Calculated properties

With DFT-r2SCAN, we obtain for MnMoTa2 (Fm-3m, no. 225) an elastic stiffness constant C11 of 406 GPa, an elastic stiffness constant C12 of 131 GPa and an elastic stiffness constant C44 of 67.2 GPa.
Calculations on C15H15AsMoO3Si (P-1, no. 2) with r2SCAN+rVV10 yield a ΔE_hull of 317 meV atom⁻¹, an E_coh of 4.98 eV atom⁻¹ and a density ρ of 1.90 g/cm³.
With DFT-r2SCAN, we obtain for Zr9Zn4O3 (P63/mmc) a modulus of rigidity (G) of 68.6 GPa, a modulus of elasticity of 176 GPa, a Poisson's ratio of 0.28, a density ρ of 7.09 g/cm³, a bulk modulus under hydrostatic loading of 135 GPa and an elastic anisotropy (universal index) of 0.06.
Calculations on Ir-193 Mossbauer data on Ir6TaSc5 (Immm, no. 71) with DFT-r2SCAN yield a mean IS (vs. metallic Ir) of 1.21 mm/s.
With DFT-r2SCAN, we obtain for ZrMoSb4 (Cm) an E_f of -0.3 eV atom⁻¹.
With DFT-HSE06, we obtain for Cs3In2Cl7 (I4/mmm) a calculated E_g (with SOC) of 0.00 eV.
Calculations on ZnBiAgO4 (Imma, no. 74) with DFT-HSE06 yield a calculated energy gap of 0.4 eV.
Calculations on Rh3Co4 (I4/mmm, no. 139) with DFT-r2SCAN yield an ε_2^inter(0.5 eV) of 98, an ε_2^inter(0.75 eV) of 59, an ε_2^inter(1 eV) of 52, an ε_2^inter(1.25 eV) of 40, an ε_2^inter(1.5 eV) of 35 and an ε_2^inter(2 eV) of 25.
With DFT-r2SCAN, we obtain for Zn3Au4AgBa2 (P-4m2, no. 115) a shortest Au–Zn distance of 2.59 Å, a shortest Ag–Au distance of 2.76 Å and a shortest Ba–Au distance of 3.47 Å.
Calculations on MgSbS2Cl (C2/m, no. 12) with r2SCAN+rVV10 yield an elastic stiffness constant C11 of 59.3 GPa, an elastic stiffness constant C12 of 28.5 GPa, an elastic stiffness constant C13 of 16.2 GPa, an elastic stiffness constant C22 of 108 GPa, an elastic stiffness constant C23 of 28.8 GPa and an elastic stiffness constant C33 of 62.1 GPa.
With r2SCAN+U, we obtain for TaCrPtO6 (P4_2nm, no. 102) a Pt 5d orbital occupancy per atom of 7.6, a band center ε_5d − E_VBM of occupied Pt states of -4.03 eV, a Cr 3d orbital occupancy per atom of 4.0, a band center ε_3d − E_VBM of occupied Cr states of -2.53 eV, a Ta 5d orbital occupancy per atom of 2.3 and a band center ε_5d − E_VBM of occupied Ta states of -5.02 eV.
Calculations on TiScN2 (P4/mmm, no. 123) with DFT-r2SCAN yield a ρλ along the worst axis of 10.5 ×10⁻¹⁶ Ω m².
Calculations on Ca2SiO4 (dicalcium silicate) (P2_1/m, no. 11) with DFT-r2SCAN yield an elastic stiffness constant C46 of -13.0 GPa.
With r2SCAN+rVV10 shifted to the HSE06 gap, we obtain for NaNbCl6 (P21/c) a direct optical absorption onset E_onset at 1 μm⁻¹ of 3.49 eV, a calculated absorption onset relative to the band gap of 0.09 eV, a direct optical absorption onset E_onset at 10 μm⁻¹ of 3.67 eV, a direct absorption coefficient at 589 nm of 0.00 per μm and an ideal solar conversion efficiency of a 0.5 micron thick PV cell without phonon-assisted absorption of 1.3 %.
With r2SCAN+U+rVV10 shifted to the HSE06 gap, we obtain for FeBaBr4 (I4_122, no. 98) a direct optical absorption onset E_onset at 1 μm⁻¹ of 3.88 eV, a calculated absorption onset relative to the band gap of 0.34 eV, a direct optical absorption onset E_onset at 10 μm⁻¹ of 4.81 eV, a direct absorption coefficient at 589 nm of 0.00 per μm and an ideal solar conversion efficiency of a 0.5 micron thick PV cell without phonon-assisted absorption of 0.2 %.
With r2SCAN+rVV10, we obtain for Be2TlKCl6 (C2/c, no. 15) a band center ε_3p − E_VBM of occupied Cl states of -1.81 eV.
Calculations on Na2YPuO6 (R3) with DFT-HSE06 yield a calculated smallest direct band-gap energy E_g,dir of 3.34 eV.
Calculations on NiMgF4 (I4_1md, no. 109) with r2SCAN+U yield a B_0 of 114 GPa.
With DFT-r2SCAN, we obtain for BeCaO2 (P3_121, no. 152) a mean Ca Bader volume of 11.4 Å^3, a mean Be Bader volume of 1.4 Å^3 and a mean O Bader volume of 14.6 Å^3.
With r2SCAN shifted to the HSE06 gap, we obtain for Ba5As2O12S2 (Pm, no. 6) a direct optical absorption onset E_onset at 1 μm⁻¹ of 4.57 eV, a calculated absorption onset relative to the band gap of 0.73 eV, a direct optical absorption onset E_onset at 10 μm⁻¹ of 5.28 eV, a direct absorption coefficient at 589 nm of 0.00 per μm and an ideal solar conversion efficiency of a 0.5 micron thick PV cell without phonon-assisted absorption of 0.0 %.
Calculations on PtY4S3 (Cmmm, no. 65) with DFT-r2SCAN yield an electronic density of states at the Fermi level N(E_F) of 0.45 per eV per atom.
With DFT-r2SCAN, we obtain for CuNiScY (Amm2, no. 38) an E_f of -0.3 eV atom⁻¹.
Calculations on Fe2CsS3 (Cmcm, no. 63) with DFT-r2SCAN yield a magnetic transition temperature (MFA) of 1910 K, a T_CW of -1530 K, a magnon bandwidth of 286 meV and a largest spin-wave velocity of 96 km/s.
With DFT-r2SCAN, we obtain for Sc2FeGeC (P4/mmm) a magnetic moment per atom of 0.0 μB per atom.